crystal	symmetry	case	theory	calculated electronic band gap [eV]
ScAgS<sub>2</sub>	P-42<sub>1</sub>m	-	PBEsol	0.71
CdHg2Zn2Se5	I-4m2	-	HSE03	0.78
Mg2Y3Al	P-3m1	on the lattice of Mg2Y3In	HSE06	0.00
FeCo<sub>4</sub>Ge<sub>3</sub>	P4/mmm	-	r²SCAN	0.00